At the r²SCAN+rVV10 with HSE06 band edges level, a bilayer with ScOBr on top of ZrSSe (remark: this method failed a lab check: barrier for holes) shows a valence-band edge of ZrSSe above that of ScOBr of 1.77 eV.

At the r²SCAN+rVV10 with HSE06 band edges level, BaCu2O2(100)/Ta3N5(110) shows a valence-band edge of BaCu2O2 above that of Ta3N5 of -0.228 eV and a conduction-band edge of BaCu2O2 above that of Ta3N5 of 0.121 eV.

At the r²SCAN+rVV10 level, Im-3m Ta(110) on R-3m RbLaO2(10-14) shows a minimum distance across the interface d_min of 1.98 Å and an interface dipole barrier of 4.34 eV.

According to r²SCAN+rVV10 with HSE06 band edges, a TaN(10-10) (P-6m2)/tetragonal HfO2(001) stack (remark: this method failed a lab check: a barrier's change between two metals on one substrate) has a φBn of 2.69 eV and a φBp of 3.61 eV.

According to r²SCAN+rVV10, Tl2PtCl6(100) on a SnO2(100) substrate, coincidence cell 2 has an ideal work of separation of 0.201 J/m², a minimum distance across the interface d_min of 2.78 Å and an interface dipole barrier of -0.137 eV.

At the r²SCAN+rVV10 level, Ti5Si4(100) on an AlSb(110) substrate shows a minimum distance across the interface d_min of 2.50 Å and an interface dipole barrier of -0.852 eV.

According to r²SCAN+rVV10 with HSE06 band edges, MgCl2(0001)/Sr3V2O8(0001) has a valence-band edge of MgCl2 above that of Sr3V2O8 of -3.53 eV and a conduction-band edge of MgCl2 above that of Sr3V2O8 of -1.76 eV.

According to r²SCAN+rVV10, LuN(100) on a ZnO(10-10) substrate has an ideal work of separation of 1.74 J/m², a minimum distance across the interface d_min of 2.07 Å and an interface dipole barrier of -1.05 eV.

According to r2SCAN meta-GGA, Fe7GaAl4 in P-3m1 has an average volume per atom of 13 Å3/atom.

At the r²SCAN+D4 level, WMo3Se8 in P-6m2 shows a net magnetization of 0.0 μB/atom.

At the r²SCAN+rVV10 with HSE06 band edges level, a Bi(0001) coating on Sc2Si2O7(110) (thortveitite type) shows a φBn of 2.15 eV.

At the r²SCAN+rVV10 with HSE06 band edges level, ZrSe2 on ZrSeS (remark: this method failed a lab check: barrier for holes) shows a valence-band edge of ZrSeS above that of ZrSe2 of -0.253 eV.

At the r²SCAN+rVV10 with HSE06 band edges level, a RuAl(100)/CsPbCl3(100) stack, coincidence cell 3 (remark: this method failed a lab check: a barrier's change between two metals on one substrate) shows a φBp of 0.678 eV.

According to r²SCAN+rVV10, Sr2Nb5O9(001) on an AlTaO4(010) substrate (remark: this method failed a lab check: work of separation) has an ideal work of separation of 1.22 J/m².

According to r²SCAN+rVV10, P-3m1 Ge2Sb2Te5(0001) on P63/mmc MoSe2(0001) has an ideal work of separation of 0.273 J/m², a minimum distance across the interface d_min of 3.64 Å and an interface dipole barrier of -0.0442 eV.

At the r²SCAN+rVV10 level, TiRu(111) on an Ag(111) substrate shows an ideal work of separation of 2.85 J/m², a minimum distance across the interface d_min of 2.57 Å and a work function of TiRu minus that of Ag of -0.223 eV.